Computed values

amorphous InGaZnO4 generated with a cooling rate of 3 K/ps, metal with the most spin at an O vacancy holding one H (charge 0; with one electron trapped on metals) by LAK on r²SCAN geometries (remark: not checked against measurements; a learned potential made the glass; the isotropic part lacks core polarization; such forms are almost never the stable ones; most sites may ionize in a larger cell; some sites aren't minima in HSE06) -> a_iso(¹¹⁵In), mean of 6 In sites 3068 MHz, minimum isotropic ¹¹⁵In hyperfine coupling constant among 6 sites where that atom is In 1059 MHz, maximum ¹¹⁵In a_iso across the 6 sites where that metal is indium 7766 MHz, scatter (1σ) of the isotropic ¹¹⁵In hyperfine coupling over 6 sites where that is In 2445 MHz
amorphous In-Zn oxide (In:Zn = 5:1), In atom (neighbours O at 2.03, 2.04, 2.04 and 2.08 Å; H at 2.20 Å; nearest metal Zn at 3.08 Å; 2.2 Å from the defect) at interstitial H (charge 0; as H on metal; nearest metals Zn at 1.8 Å, In at 2.2 Å, In at 2.8 Å, In at 3.0 Å and Zn at 3.1 Å) by HSE06 on r²SCAN geometries (remark: a learned potential made the glass; the structure isn't a minimum in HSE06; this method's Ga and In couplings were 30 to 70% too small in two measured radicals; the isotropic part lacks core polarization; this form is never the stable one in HSE06) -> A_iso(¹¹⁵In) -258 MHz, principal value of A(¹¹⁵In) with the smallest magnitude -248 MHz, A_mid(¹¹⁵In) (hyperfine principal value of intermediate magnitude) -257 MHz, principal hyperfine parameter Aii of ¹¹⁵In (largest in magnitude) -269 MHz